Calculated properties

GGA-PBE predicts that Ta3Nb2CrN6 [P3] (remark: doubtful: it includes the strain energy of another functional's geometry) has a TaNbN₂–TaCrN₂ mixing energy (P6̄ endmembers as reference) of 47.41 meV atom⁻¹.